First-principles data

## α-cristobalite SiO2(101) surface with 4.9 single silanol groups per nm², surface O atom (bonded to Si, and to Hf of the adsorbate; 0.3 Å below the adsorbate-free surface's top heavy atom) beside the adsorbed product of the step O-H* + Hf(OMe)4 → O-Hf(OMe)3* + MeOH, coverage 0.61 × 10¹⁴ cm⁻²
HSE06 ΔSCF on r2SCAN+rVV10 geometries results
remark: its lab check passed, but had no case like this; the product may have lower forms
binding energy E_b of the oxygen 1s level with respect to the vacuum level of the surface without adsorbates (calibrated to one measured line): 536.93 eV
oxygen 1s core-electron binding energy shift (ΔCEBE) from the same level in the substrate: -1.02 eV